{"formula": "BiSbTe3", "sg": "P2/m", "xc": "DFT-LDA", "E_mix (ref. Bi₂Te₃ and Sb₂Te₃, both R-3m) [meV atom⁻¹]": 2.318}